- Cs₂SnPbSe₆ [P1, no. 1]: DFT-PBEsol (remark: doubtful: the cell and its end members may not have kept one structure) energy of mixing from CsSnSe3 and CsPbSe3 in the P-1 structure 20.87 meV/atom